monoclinic hafnium oxide, S incorporated on the O sublattice neighboring Zr incorporated on the Hf sublattice, charge -1, spin 1/2, on the O site with 3 Hf at a mean 2.08 Å, about C1 symmetry, nucleus: Hf with 7 O at 2.05 to 2.25 Å, 3.49 Å from the atom with the most spin; r²SCAN on HSE06 geometries (remark: hardly checked against measurements for such a metal; the isotropic part lacks core polarization); isotropic hyperfine coupling constant of ¹⁷⁷Hf: 4.21 MHz; axial part (A∥ − A_iso)/2 of the ¹⁷⁷Hf hyperfine tensor: -0.30 MHz
ordered Hf₀.₅Zr₀.₅O₂ [Pc], Sc incorporated on the Hf sublattice neighboring Y incorporated on the Hf sublattice, polar orthorhombic phase, Hf and Zr in alternate (001) planes, charge -1, spin 1/2, about C1 symmetry, nucleus: Hf with 7 O at 2.08 to 2.23 Å, 3.58 Å from the atom with the most spin; PBEsol on HSE06 geometries (remark: this charge is never the stable one; the isotropic part lacks core polarization); isotropic hyperfine coupling constant of ¹⁷⁷Hf: -12.2 MHz; axial part (A∥ − A_iso)/2 of the ¹⁷⁷Hf hyperfine tensor: -0.16 MHz